Simulation summary

When Ca₂O₈Pb₃ [C2/m] is calculated with r²SCAN, the Pb-site bond length averaged over the 6 nearest neighbours is 2.193 Å.
When Pb₂S₂Se₄Te [C2] is calculated with r2SCAN+rVV10, the Pb-site bond length averaged over the 6 nearest neighbours is 2.932 Å.
When PbPtS₃Se [C2/m] is calculated with r²SCAN, the Pb-site bond length averaged over the 6 nearest neighbours is 2.707 Å.
When PbNb2O6 [C2/m] is calculated with HSE06, the Pb-site bond length averaged over the 6 nearest neighbours is 2.545 Å.